compound  space group  case  theory  result
Pb2SnS2Se  Imm2  +1% uniaxial strain along [100]  GGA-PBEsol  lattice parameter along the a axis 4.212 Å; lattice constant b 5.919 Å; c 12.46 Å; theoretical density 7.229 g cm⁻³; average distance from each atom to its closest neighbor 2.920 Å; minimum first-shell distance around Pb 2.921 Å
InGa2ScN4  P-42m  -  GGA-PBEsol  lattice parameter along the a axis 4.660 Å; c 4.798 Å; theoretical density 5.661 g cm⁻³; average distance from each atom to its closest neighbor 2.006 Å; minimum first-shell distance around N 1.972 Å; largest N–ligand distance in the first coordination shell 2.141 Å